[DFT-r2SCAN] ThNi₃Pt₂ (R3m, No. 160): largest atomic moment = 0.53 μB, magnetisation = 0.18 T, size of the spin polarisation at Fermi level = 67 %, lead of parallel spins over the best other order = 9 meV per magnetic atom
[r2SCAN+rVV10] NbOsSb (F4̄3m, No. 216): formation energy = -0.37 eV per atom
[DFT-r2SCAN] RbVF4 (P4/mbm): volume = 15.3 Å³ per atom
[r2SCAN+rVV10] VO(PO₄) (P4/nmm, No. 129): shear modulus = 48 GPa, Young's modulus = 119 GPa
[DFT-PBE] Cr₂MnSi₆ (Immm, No. 71): formation energy = -0.35 eV per atom
[r2SCAN0] TlB₂F₇ (P6̄m2, No. 187): volume = 17.1 Å³ per atom
[PBEsol+DMFT at 600 K] CrVO₃ (R3̄, No. 148), double counting: following, kelvin: 600: magnetic ions' share of the states at the poorer edge of the gap by DMFT, taken as 0 if there is no gap or a wide band sets it = 83 %
[DFT-HSE06] Ag2Pb3Se4 (R-3m): computed least direct gap = 0.96 eV, computed band gap with spin-orbit coupling = 0.56 eV